{"compound": "VSn₂", "space_group": "I4/mcm", "system": "(101) slab, 4.1 Å film", "method": "HSEsol", "calculated band gap [eV]": 0.00}
{"compound": "Ag₆SnSb", "space_group": "P-6m2", "method": "MACE-MPA-0 (machine-learned potential)", "formation energy [eV per atom]": -0.01}
{"compound": "Ag₃PSe₄", "space_group": "Pmn2₁", "system": "Be at the P position (Be_P), 1 in 4", "method": "MACE-MPA-0 (machine-learned potential)", "substitution energy [eV]": -0.19}
{"compound": "ordered BaSe₀.₈Te₀.₂", "space_group": "Immm", "method": "PBEsol", "remark": "without LO-TO splitting", "highest zone-center phonon [cm⁻¹]": 147}
{"compound": "Cu2Ti3CrS8", "space_group": "R-3m", "method": "r2SCAN+rVV10", "remark": "not the ground state; doubtful", "spin polarisation near the Fermi level [%]": -19.69}
{"compound": "IrCuAl₆", "space_group": "P4/mmm", "system": "Mn at the Cu position (Mn_Cu), 1 in 4", "method": "PBEsol", "substitution energy [eV]": -0.45}
{"compound": "ordered In₀.₆Ga₀.₄P₀.₄As₀.₆", "space_group": "Cm", "system": "(010) slab, 8.2 Å film", "method": "HSE06", "mean distance to the nearest neighbour [Å]": 2.455, "distance between the film's outermost nuclei [Å]": 7.045, "shortest distance between two atoms [Å]": 2.332}
{"compound": "BaAu₃Ga₂", "space_group": "P6/mmm", "system": "neutral Ga on the Ba site (Ga_Ba), 36-atom cell, from the pure elements", "method": "PBEsol", "formation energy [eV]": 2.42}
{"compound": "B2 LuCd", "system": "(110) slab, 15.3 Å film", "method": "r2SCAN+SOC", "density of states within about 0.2 eV of the Fermi level [states/eV per atom]": 0.851}
{"compound": "Ca3Ni7Si2", "space_group": "R-3m", "method": "MACE-MPA-0 (machine-learned potential)", "formation energy [eV per atom]": -0.42}
{"compound": "InGaAl3P5", "space_group": "Imm2", "system": "(100) surface, 7.8 Å film", "method": "LDA", "calculated band gap [eV]": 1.22}
{"compound": "CdHg₆SeTeS₅", "space_group": "Cm", "method": "r²SCAN", "bulk modulus [GPa]": 53}